Computed values

r²SCAN predicts that LaSeBr [P21/c] has a r2SCAN electronic dielectric constant of 5.18.